low-density a-InGaZnO<sub>4</sub> model with ρ = 5.53 g·cm⁻³, O atom (bonded to 1 In and 2 Ga; 3.88 Å from the defect) at an O vacancy (charge 0; the missing O was bonded to 3 In and 1 Zn; nearest metals In at 1.7 Å, Zn at 2.0 Å, In at 2.5 Å, In at 2.9 Å and In at 2.9 Å) by HSE06 on r²SCAN geometries (remark: such values missed their lab check; a learned potential made the glass) -> quadrupole coupling C_Q of ¹⁷O 6.33 MHz